First-principles data

transition-state theory on optB88-vdW//r2SCAN+rVV10 (no better than guessing on published processes) gives the initial uptake of SiCl4 with no inhibitor on bare Si(100), with buckled dimers (p(2×2)) versus dried amorphous SiO2, with strained, exposed Si and 1.4 free OH per nm² (at 10 Pa precursor) (remark: r2SCAN+rVV10 missed its lab check on sticking probabilities; first steps on ideal surfaces, not a film's selectivity; one patch of a glass that a learned potential made; the limits are for a further step that takes 1 s or no time; the slab has a lower form; this approach missed its lab check on selectivity; uptake on bare Si may be too low) a lower limit of [log10 R_uptake(bare Si) − log10 R_uptake(dried SiO2)] at 400 °C of 2.8, a lower limit of [log10 R_uptake(bare Si) − log10 R_uptake(dried SiO2)] at 500 °C of 2.5, a lower limit of [log10 R_uptake(bare Si) − log10 R_uptake(dried SiO2)] at 600 °C of 1.5, an upper bound on log10 of the uptake rate ratio of bare Si to dried SiO2 at 400 °C of 4.4, an upper bound on log10 of the uptake rate ratio of bare Si to dried SiO2 at 500 °C of 4.6 and an upper bound on log10 of the uptake rate ratio of bare Si to dried SiO2 at 600 °C of 3.4.